Computed values

CaCu2Se2 (P-3m1) was studied in GGA-PBEsol, where its computed band gap equals 0.67 eV.
Within r2SCAN meta-GGA, PtNiAgAl3 (P4mm) is found to have a volume of 14.1 Å³ per atom.
rhombohedral LuAuTe₂ (R3̄m) was studied in BLYP, where its formation energy equals -0.82 eV per atom.
Y$_{7}$InO$_{12}$ (Pm) was studied in r2SCAN meta-GGA, where its density equals 6.040 g/cm³, its mean distance to the nearest neighbour equals 2.246 Å, its lattice constant a equals 5.960 Å, its lattice constant b equals 3.298 Å, its lattice constant c equals 13.00 Å and its β of the conventional cell equals 90.94 °.
Within GGA-PBEsol, BaCaB$_{2}$O$_{5}$ (C2) (remark: doubtful) is found to have a hole mass (harmonic mean over directions) of 3.057 m_e.
Ti2AgPdGa2 (P-6m2) was studied in SCAN, where its formation energy equals -0.49 eV per atom.
Within MS1, CaRuPtSi$_{2}$ (I-4m2) is found to have a volume of 16.8 Å³ per atom.
Within SOGGA, BaLiCu$_{2}$ (R3m) is found to have a computed band gap of 0.00 eV.
Within HSE06 hybrid DFT, CN (Pnnm) (+0.5% uniaxial strain along [010]) is found to have a computed band gap of 5.35 eV.
Within HSE06 hybrid DFT, PbAg$_{2}$SiS$_{3}$Se (P1) is found to have a lowest optical phonon at the zone centre (negative if imaginary) of 20.33 cm⁻¹.
TaRh$_{3}$ (P6$_{3}$/mmc) was studied in GGA-PBEsol, where its computed band gap equals 0.00 eV.
CoCuAl2 (P4/mmm) was studied in SCAN, where its density of states within about 0.2 eV of the Fermi level equals 0.495 states/eV per atom and its mean Fermi velocity equals 4.874 10⁵ m/s.
Y4Co4SiGe3 (I4mm) was studied in GGA-PBEsol, where its bulk modulus equals 104 GPa.
Mg$_{3}$ZnO$_{4}$ (Pmmm) was studied in rigid-ion Morse (force field), where its volume equals 9.4 Å³ per atom.
AgTaO$_{3}$ (R-3c) was studied in N12, where its formation energy equals -1.97 eV per atom.
Within PET-OMat-S (machine-learned potential), Zr$_{2}$Pt (Immm) is found to have a bulk modulus of 135 GPa.